Computed values

Within r²SCAN, PbZn3S3Te (#160) is found to have a lattice constant a of 3.923 Å, a lattice constant c of 43.68 Å, a density of 5.367 g/cm³ and a mean distance to the nearest neighbour of 2.477 Å.
ordered Mg0.25Cd0.75S0.5Se0.5 (#160) (+1% (0001) biaxial strain) was studied in HSE06, where its lattice constant a equals 3.938 Å, its lattice constant c equals 37.95 Å, its density equals 5.705 g/cm³, its mean distance to the nearest neighbour equals 2.747 Å, its shortest distance from Mg to its first shell of neighbours equals 2.670 Å and its longest distance from Mg to its first shell of neighbours equals 2.755 Å.
CaSn2Te3 (#164) (-2% (0001) biaxial strain) was studied in HSE06, where its lattice constant a equals 4.422 Å, its lattice constant c equals 11.32 Å, its density equals 5.721 g/cm³, its mean distance to the nearest neighbour equals 3.171 Å, its shortest distance from Sn to its first shell of neighbours equals 3.163 Å and its longest distance from Sn to its first shell of neighbours equals 3.181 Å.
MgCd2Hg2Te5 (Imm2) was studied in HSE06, where its lattice constant a equals 4.633 Å, its lattice constant b equals 4.634 Å, its lattice constant c equals 32.61 Å, its density equals 6.110 g/cm³, its mean distance to the nearest neighbour equals 2.828 Å and its shortest distance from Mg to its first shell of neighbours equals 2.797 Å.